First-principles data

When the B–Ga complex (B<sub>C</sub>–Ga<sub>Si</sub>) in 4H-SiC (4H polytype, charge -1, spin 1/2, on the hexagonal site of Si and the quasi-cubic site of C, about Cs symmetry, nucleus: C with 4 Si at 1.88 to 1.90 Å, 2.99 Å from the atom with the most spin) is calculated with HSE06, the isotropic ¹³C hyperfine coupling a is 13.4 MHz, the axial ¹³C hyperfine coupling b (A∥ = a + 2b) is 3.59 MHz, the net spin on the atom (in its Voronoi cell) is 0.034 electrons, the net s spin on the atom (in its PAW sphere) is 0.002 electrons and the net p spin on the atom (in its PAW sphere) is 0.019 electrons.
When the Ge–O complex (Ge<sub>C</sub>–O<sub>C</sub>) in diamond (C) (charge +1, spin 1/2, about Cs symmetry, nucleus: C with 4 C at 1.50 to 1.55 Å, 1.5 Å from the atom with the most spin) is calculated with HSE06, the isotropic ¹³C hyperfine coupling a is -24.3 MHz, the axial ¹³C hyperfine coupling b (A∥ = a + 2b) is -0.80 MHz, the net spin on the atom (in its Voronoi cell) is -0.007 electrons, the net s spin on the atom (in its PAW sphere) is -0.004 electrons and the net p spin on the atom (in its PAW sphere) is -0.017 electrons.